Relaxed structures from a DFT study of interstitial Li at the C core of the 90° Shockley partial in SiC (F-43m)

They can include metastable forms and reference structures, such as a clean host or a free molecule. Learned potentials proposed many of the starting structures, and made any amorphous part.

The defect in the dipole's cell (C288LiSi288, charge +1), relaxed in r2SCAN:
577
Lattice="15.0888 -15.1411 0.0158 16.9147 15.1411 -0.0209 0 0 12.3218" pbc="T T T"
Si 17.461 -12.287 0.012
C 12.055 -10.41 0.017
Si 13.844 -9.774 0.012
C 8.443 -7.876 0.02
C 13.825 -7.881 0.008
Si 15.611 -7.254 0.006
C 15.644 -5.364 0.005
C 20.924 -5.387 0.002
Si 22.695 -4.8 0.018
Si 6.599 -4.693 0.012
C 22.744 -2.91 0.018
C 27.844 -2.918 0.002
C 6.523 -2.804 0.006
Si 2.874 -2.197 0.011
Si 14.032 -2.198 0.001
C 2.614 -0.31 0.033
C 14.293 -0.315 0.002
Si 0.813 0.32 0.004
Si 6.05 0.359 0.017
C 16.277 2.21 -0.004
C 27.266 2.171 0.029
Si 18.076 2.841 -0.007
Si 29.058 2.838 0.002
Si 12.823 2.896 -0.002
C 18.153 4.732 -0.001
C 23.551 4.687 0.03
C 12.867 4.762 0.003
Si 25.352 5.347 0.006
Si 14.628 5.375 0
Si 19.947 5.355 0.005
C 9.339 7.237 -0.006
C 14.635 7.253 0.003
C 19.966 7.252 0.002
Si 11.103 7.845 0.016
Si 16.399 7.885 -0.002
Si 21.753 7.889 0.008
C 11.08 9.711 0.041
C 16.362 9.773 -0.006
C 21.73 9.788 -0.003
Si 12.827 10.347 0.001
Si 18.127 10.407 -0.008
C 18.029 12.297 -0.016
Si 10.913 0.499 0.137
Si 23.504 2.78 0.067
Si 24.509 -2.353 0.161
Li 25.472 1.336 0.384
C 25.019 -0.53 0.585
Si 8.813 0.503 1.165
C 26.586 -0.49 1.296
C 9.409 -2.732 1.449
C 20.031 -10.37 1.53
Si 16.51 -9.771 1.548
C 16.492 -7.886 1.546
C 21.775 -7.886 1.535
Si 18.262 -7.254 1.543
Si 23.545 -7.301 1.547
Si 12.938 -7.243 1.55
C 18.29 -5.372 1.542
C 7.549 -5.295 1.549
C 12.969 -5.347 1.548
Si 20.064 -4.76 1.543
Si 9.367 -4.657 1.51
Si 14.774 -4.727 1.546
C 20.144 -2.874 1.536
C 14.879 -2.836 1.546
Si 26.961 -2.336 1.547
Si 11.337 -2.151 1.526
Si 16.694 -2.206 1.537
C 22.156 -0.389 1.487
C 16.935 -0.319 1.523
Si 18.756 0.308 1.495
Si 30.182 0.313 1.515
C 3.26 2.226 1.534
C 13.647 2.218 1.539
C 18.959 2.197 1.527
C 8.448 2.316 1.465
Si 15.423 2.848 1.538
Si 20.786 2.805 1.537
Si 4.983 2.901 1.516
Si 10.199 2.943 1.523
C 15.495 4.735 1.54
C 20.847 4.708 1.543
C 10.219 4.792 1.536
Si 6.697 5.397 1.506
Si 11.988 5.377 1.542
Si 17.273 5.367 1.539
C 17.29 7.258 1.539
Si 13.747 7.869 1.544
Si 19.069 7.89 1.54
C 13.713 9.748 1.545
C 19.04 9.786 1.535
Si 15.463 10.391 1.534
Si 20.819 10.43 1.536
C 15.37 12.279 1.522
Si 17.111 12.928 1.523
C 16.888 14.82 1.519
C 13.055 -12.933 1.553
Si 14.822 -12.293 1.553
C 14.74 -10.405 1.551
Si 11.157 -9.77 1.561
C 11.138 -7.869 1.551
Si 7.543 -7.223 1.563
C 23.541 -5.451 1.554
Si 25.29 -4.849 1.621
C 3.823 -2.815 1.556
Si 21.914 -2.285 1.55
Si 5.609 -2.145 1.569
C 5.335 -0.259 1.613
C 11.755 -0.3 1.588
Si 3.481 0.341 1.564
Si 13.498 0.327 1.557
C 26.26 4.729 1.56
Si 22.65 5.335 1.574
C 11.988 7.241 1.553
C 22.667 7.253 1.551
C 25.26 -3 1.707
C 24.377 2.132 1.68
Si 26.351 2.866 1.65
Si 23.885 0.2 1.895
C 9.091 -0.278 2.893
Si 8.6 -2.104 3.022
C 29.277 -0.333 3.009
Si 21.325 0.264 3.02
Si 27.41 0.272 2.967
Si 7.578 2.944 3.014
C 7.579 4.798 3.041
C 15.716 -12.927 3.092
Si 17.468 -12.287 3.094
C 12.059 -10.413 3.096
C 17.396 -10.404 3.088
Si 13.845 -9.775 3.092
Si 19.151 -9.763 3.081
C 8.441 -7.87 3.105
C 13.827 -7.883 3.088
C 19.131 -7.891 3.082
Si 15.611 -7.255 3.086
Si 20.895 -7.279 3.078
Si 10.239 -7.22 3.09
C 15.646 -5.366 3.084
C 20.902 -5.421 3.082
C 10.257 -5.298 3.073
Si 22.667 -4.854 3.088
Si 12.082 -4.7 3.088
Si 17.431 -4.737 3.082
Si 6.651 -4.634 3.096
C 22.672 -3.026 3.084
C 27.845 -2.901 3.094
C 12.164 -2.804 3.096
C 17.532 -2.85 3.078
C 6.645 -2.67 3.092
Si 2.867 -2.2 3.089
Si 14.023 -2.191 3.089
Si 19.32 -2.228 3.074
C 2.623 -0.309 3.088
C 14.295 -0.309 3.11
C 19.539 -0.338 3.054
Si 0.826 0.322 3.072
Si 10.863 0.345 3.09
Si 16.101 0.322 3.083
C 11.014 2.235 3.058
C 16.284 2.21 3.076
C 21.656 2.154 3.097
C 27.268 2.181 3.101
C 5.822 2.349 3.068
Si 18.082 2.84 3.072
Si 29.06 2.831 3.078
Si 12.789 2.852 3.074
C 12.846 4.733 3.081
C 18.158 4.734 3.077
C 23.548 4.686 3.134
Si 9.342 5.394 3.071
Si 14.617 5.36 3.08
Si 19.953 5.359 3.083
Si 25.347 5.357 3.111
C 9.338 7.249 3.079
C 14.628 7.243 3.082
C 19.976 7.263 3.08
Si 11.107 7.841 3.098
Si 16.395 7.88 3.079
Si 21.769 7.907 3.087
C 11.09 9.696 3.124
C 16.359 9.768 3.074
C 21.761 9.829 3.076
Si 12.826 10.354 3.089
Si 18.123 10.405 3.073
C 18.024 12.294 3.064
Si 14.465 12.915 3.053
Si 6.014 0.499 3.216
Si 23.523 2.764 3.205
Si 24.353 -2.362 3.263
C 23.836 -0.52 3.735
Si 8.106 0.508 4.251
C 22.297 -0.509 4.399
C 26.731 -0.377 4.541
C 8.438 2.318 4.549
C 13.048 -12.937 4.633
Si 14.818 -12.299 4.633
C 14.738 -10.409 4.632
C 20.029 -10.367 4.63
Si 11.154 -9.773 4.637
Si 16.508 -9.774 4.629
C 11.141 -7.87 4.627
C 16.489 -7.889 4.626
C 21.777 -7.884 4.619
Si 18.259 -7.258 4.622
Si 23.546 -7.29 4.634
Si 7.54 -7.222 4.645
Si 12.938 -7.245 4.627
C 12.971 -5.351 4.622
C 18.286 -5.379 4.622
C 23.544 -5.434 4.64
C 7.548 -5.297 4.636
Si 20.058 -4.773 4.62
Si 9.364 -4.659 4.626
Si 14.775 -4.73 4.623
C 20.132 -2.897 4.617
C 3.806 -2.833 4.624
C 14.883 -2.842 4.622
C 9.401 -2.734 4.62
Si 21.9 -2.337 4.607
Si 26.959 -2.276 4.626
Si 16.694 -2.207 4.619
Si 5.574 -2.146 4.629
C 16.934 -0.321 4.618
Si 3.419 0.333 4.647
Si 13.434 0.338 4.646
Si 18.732 0.313 4.6
Si 30.158 0.309 4.573
C 3.254 2.227 4.623
C 13.635 2.22 4.619
C 18.946 2.203 4.615
Si 15.421 2.845 4.615
Si 20.769 2.82 4.623
Si 4.979 2.907 4.62
Si 10.193 2.898 4.597
C 15.492 4.733 4.619
C 20.839 4.719 4.628
C 26.28 4.718 4.632
C 10.215 4.763 4.606
Si 6.699 5.396 4.592
Si 11.983 5.366 4.623
Si 17.272 5.363 4.618
C 11.987 7.232 4.634
C 17.288 7.254 4.618
C 22.663 7.26 4.633
Si 13.746 7.864 4.623
Si 19.068 7.885 4.62
C 13.715 9.74 4.622
C 19.036 9.778 4.613
Si 15.461 10.394 4.612
Si 20.814 10.421 4.615
C 15.367 12.286 4.598
Si 17.11 12.93 4.601
C 16.888 14.823 4.584
Si 25.3 -4.835 4.678
C 25.278 -2.979 4.732
Si 11.294 -2.153 4.651
C 5.162 -0.285 4.682
C 11.574 -0.27 4.694
C 24.559 2.141 4.747
Si 26.34 2.817 4.665
Si 22.643 5.345 4.655
Si 24.987 0.256 4.95
C 7.824 -0.286 5.961
Si 21.498 0.256 6.039
Si 19.33 -2.225 6.148
Si 8.318 -2.138 6.094
C 19.626 -0.341 6.097
C 29.359 -0.34 6.125
Si 16.088 0.321 6.15
Si 27.568 0.262 6.079
C 21.687 2.155 6.136
C 5.873 2.253 6.145
Si 7.588 2.93 6.101
C 7.578 4.786 6.126
Si 9.344 5.381 6.145
C 18.029 12.297 6.145
Si 14.47 12.905 6.14
C 15.712 -12.928 6.174
Si 17.462 -12.287 6.174
C 12.055 -10.414 6.176
C 17.396 -10.4 6.17
Si 13.84 -9.777 6.173
Si 19.149 -9.746 6.163
C 8.441 -7.879 6.183
C 13.823 -7.883 6.169
C 19.136 -7.873 6.163
Si 15.609 -7.255 6.167
Si 20.906 -7.26 6.16
Si 10.241 -7.237 6.168
C 15.643 -5.365 6.165
C 20.926 -5.386 6.163
C 10.271 -5.327 6.153
Si 22.698 -4.796 6.178
Si 6.598 -4.692 6.175
Si 12.09 -4.714 6.163
Si 17.43 -4.737 6.162
C 22.75 -2.907 6.177
C 27.844 -2.919 6.161
C 6.523 -2.804 6.168
C 12.193 -2.824 6.161
C 17.535 -2.848 6.159
Si 2.874 -2.197 6.172
Si 14.031 -2.198 6.162
C 2.615 -0.31 6.193
C 14.291 -0.315 6.163
Si 0.813 0.32 6.165
Si 6.05 0.359 6.178
C 16.277 2.209 6.157
C 27.27 2.157 6.178
C 11.071 2.344 6.152
Si 18.076 2.841 6.154
Si 23.538 2.757 6.231
Si 29.049 2.832 6.162
Si 12.823 2.896 6.159
C 18.152 4.732 6.16
C 23.548 4.682 6.194
C 12.867 4.762 6.164
Si 25.349 5.338 6.175
Si 14.628 5.375 6.161
Si 19.947 5.355 6.166
C 9.34 7.236 6.154
C 14.635 7.253 6.163
C 19.965 7.252 6.164
Si 11.104 7.844 6.176
Si 16.399 7.886 6.158
Si 21.753 7.888 6.17
C 11.082 9.708 6.201
C 16.362 9.773 6.154
C 21.73 9.788 6.159
Si 12.827 10.35 6.161
Si 18.126 10.407 6.153
Si 24.519 -2.334 6.32
Si 10.913 0.499 6.298
C 25.054 -0.509 6.753
Si 8.813 0.503 7.326
C 26.587 -0.499 7.47
C 9.409 -2.733 7.61
C 22.157 -0.388 7.635
C 8.448 2.316 7.626
C 13.054 -12.937 7.712
Si 14.818 -12.296 7.714
C 14.739 -10.407 7.712
C 20.03 -10.371 7.691
Si 11.133 -9.801 7.717
Si 16.508 -9.773 7.709
C 11.129 -7.887 7.711
C 16.49 -7.887 7.706
C 21.775 -7.888 7.696
Si 12.931 -7.253 7.71
Si 18.261 -7.255 7.704
Si 23.545 -7.303 7.707
Si 7.543 -7.228 7.724
C 23.541 -5.454 7.714
C 12.965 -5.353 7.709
C 18.29 -5.373 7.702
C 7.548 -5.297 7.711
Si 20.063 -4.761 7.702
Si 9.366 -4.66 7.671
Si 14.771 -4.731 7.706
C 20.144 -2.875 7.695
C 3.823 -2.815 7.716
C 14.877 -2.838 7.707
Si 21.915 -2.283 7.704
Si 26.964 -2.337 7.707
Si 11.337 -2.152 7.687
Si 16.692 -2.207 7.698
Si 5.609 -2.145 7.73
C 11.755 -0.301 7.749
C 16.932 -0.32 7.685
Si 3.481 0.341 7.725
Si 13.498 0.327 7.718
Si 18.754 0.308 7.655
Si 30.178 0.31 7.669
C 3.26 2.226 7.696
C 13.647 2.218 7.7
C 18.959 2.197 7.688
Si 26.268 2.727 7.718
Si 15.423 2.848 7.699
Si 20.79 2.803 7.693
Si 4.983 2.901 7.678
Si 10.199 2.943 7.684
C 15.494 4.735 7.701
C 20.845 4.707 7.705
C 26.243 4.665 7.707
C 10.219 4.792 7.697
Si 22.65 5.328 7.731
Si 6.697 5.396 7.667
Si 11.988 5.376 7.703
Si 17.272 5.367 7.7
C 11.988 7.24 7.714
C 22.667 7.25 7.714
C 17.289 7.258 7.7
Si 13.747 7.868 7.704
Si 19.069 7.89 7.701
C 13.713 9.746 7.704
C 19.039 9.786 7.696
Si 15.462 10.391 7.694
Si 20.819 10.43 7.697
C 15.37 12.279 7.681
Si 17.11 12.928 7.683
C 16.887 14.819 7.679
Si 25.291 -4.852 7.777
C 5.335 -0.259 7.775
C 24.381 2.098 7.822
C 25.263 -3.007 7.861
Si 23.903 0.222 7.994
C 9.091 -0.279 9.054
Si 27.413 0.259 9.107
C 17.394 -10.405 9.249
Si 19.15 -9.765 9.241
C 13.823 -7.888 9.248
C 19.13 -7.893 9.242
Si 15.608 -7.257 9.246
Si 20.893 -7.283 9.238
Si 10.236 -7.228 9.247
C 15.644 -5.368 9.244
C 20.898 -5.426 9.242
C 10.256 -5.303 9.233
Si 22.663 -4.863 9.246
Si 12.08 -4.704 9.248
Si 17.429 -4.739 9.242
C 22.665 -3.038 9.239
C 17.532 -2.851 9.238
Si 2.866 -2.2 9.249
Si 19.319 -2.229 9.233
Si 8.6 -2.104 9.182
C 2.623 -0.309 9.248
C 19.541 -0.339 9.212
C 29.28 -0.339 9.169
Si 0.825 0.321 9.23
Si 16.101 0.322 9.244
Si 21.328 0.262 9.167
C 11.014 2.235 9.219
C 16.284 2.21 9.237
C 27.248 2.159 9.23
C 5.822 2.348 9.229
Si 18.083 2.839 9.232
Si 29.04 2.821 9.224
Si 7.578 2.943 9.175
Si 12.788 2.852 9.235
C 12.846 4.733 9.242
C 18.158 4.733 9.238
C 7.579 4.798 9.202
Si 25.35 5.332 9.25
Si 9.342 5.394 9.232
Si 14.617 5.36 9.241
Si 19.953 5.358 9.243
C 9.337 7.247 9.24
C 14.628 7.242 9.243
C 19.976 7.263 9.241
Si 16.395 7.88 9.24
Si 21.769 7.906 9.247
C 16.358 9.768 9.235
C 21.761 9.828 9.237
Si 12.827 10.349 9.248
Si 18.123 10.404 9.233
C 18.024 12.294 9.224
Si 14.467 12.911 9.212
C 15.714 -12.928 9.253
Si 17.466 -12.288 9.255
C 12.051 -10.422 9.254
Si 13.837 -9.781 9.25
C 8.441 -7.884 9.261
Si 6.65 -4.636 9.256
C 27.848 -2.91 9.253
C 12.163 -2.806 9.257
C 6.644 -2.67 9.253
Si 14.022 -2.192 9.25
C 14.295 -0.309 9.271
Si 10.863 0.345 9.251
C 21.657 2.15 9.259
Si 23.525 2.75 9.346
C 23.547 4.673 9.296
Si 11.106 7.84 9.259
C 11.09 9.694 9.284
Si 24.346 -2.385 9.399
Si 6.013 0.498 9.377
C 23.815 -0.557 9.82
Si 8.106 0.508 10.412
C 22.297 -0.519 10.546
C 26.742 -0.395 10.693
Si 30.164 0.308 10.725
C 8.438 2.317 10.71
C 16.891 14.822 10.744
C 13.036 -12.94 10.789
Si 14.813 -12.3 10.792
C 14.734 -10.411 10.792
C 20.029 -10.367 10.791
Si 11.154 -9.775 10.794
Si 16.506 -9.776 10.789
C 11.14 -7.872 10.787
C 16.488 -7.89 10.787
C 21.776 -7.885 10.78
Si 18.258 -7.259 10.782
Si 23.545 -7.292 10.795
Si 7.542 -7.227 10.799
Si 12.937 -7.246 10.787
C 12.971 -5.352 10.783
C 18.284 -5.38 10.783
C 23.541 -5.436 10.801
C 7.548 -5.301 10.795
Si 20.056 -4.775 10.78
Si 25.298 -4.838 10.838
Si 9.364 -4.661 10.785
Si 14.775 -4.73 10.784
C 20.13 -2.9 10.777
C 3.805 -2.833 10.785
C 14.884 -2.842 10.783
C 9.401 -2.735 10.78
Si 21.898 -2.346 10.762
Si 26.963 -2.295 10.781
Si 11.294 -2.154 10.811
Si 16.695 -2.207 10.779
Si 5.574 -2.146 10.79
C 5.162 -0.285 10.843
C 16.937 -0.321 10.779
Si 3.419 0.333 10.808
Si 13.434 0.338 10.807
Si 18.737 0.312 10.759
C 3.253 2.226 10.784
C 13.635 2.22 10.78
C 18.946 2.202 10.776
Si 15.42 2.845 10.776
Si 20.766 2.819 10.778
Si 26.353 2.82 10.785
Si 4.979 2.906 10.781
Si 10.193 2.898 10.758
C 15.492 4.733 10.78
C 20.839 4.718 10.788
C 26.278 4.713 10.789
C 10.215 4.764 10.768
Si 22.642 5.346 10.808
Si 6.698 5.395 10.753
Si 11.983 5.366 10.784
Si 17.272 5.363 10.779
C 11.986 7.232 10.796
C 17.288 7.254 10.779
C 22.664 7.259 10.793
Si 13.746 7.862 10.785
Si 19.067 7.885 10.78
C 13.715 9.739 10.784
C 19.035 9.778 10.774
Si 15.462 10.391 10.773
Si 20.813 10.421 10.775
C 15.369 12.283 10.759
Si 17.112 12.928 10.761
C 25.272 -2.978 10.888
C 11.574 -0.271 10.854
C 24.571 2.101 10.919
Si 24.97 0.159 10.982
C 7.824 -0.286 12.122
Si 27.606 0.237 12.226
Si 21.507 0.252 12.202
C 15.709 -12.928 12.334
C 17.395 -10.4 12.33
Si 19.149 -9.747 12.323
C 19.136 -7.873 12.323
Si 20.905 -7.262 12.32
Si 10.244 -7.232 12.327
C 10.271 -5.325 12.313
Si 12.091 -4.712 12.323
Si 17.431 -4.737 12.323
C 12.194 -2.823 12.321
C 17.537 -2.847 12.32
Si 19.332 -2.226 12.309
Si 8.318 -2.138 12.254
C 19.634 -0.341 12.258
C 29.375 -0.345 12.285
Si 16.09 0.321 12.31
C 21.683 2.155 12.298
C 5.873 2.253 12.306
C 11.071 2.344 12.313
Si 7.588 2.93 12.262
C 7.578 4.786 12.287
Si 9.344 5.382 12.307
Si 14.476 12.896 12.301
